First-principles data

TaW4Al6 [Amm2] by MS-PBEl (remark: doubtful: it includes the strain energy of another functional's geometry) => energy of mixing from Ta5Al6 and W5Al6 in the Cmmm structure -2.263 meV/atom